{"compound": "ZrBe5", "space_group": "R32, no. 155", "method": "DFT (PBE)", "remark": "doubtful: the cell and its end members may not have kept one structure", "ΔH_mix from the P63/mmc end members Be and Zr [meV per atom]": 348.1}
{"compound": "Zr5Be", "space_group": "R32, no. 155", "method": "PET-OMAD-S (machine-learned potential)", "remark": "doubtful: the cell and its end members may not have kept one structure", "ΔH_mix from the P63/mmc end members Be and Zr [meV per atom]": 63.93}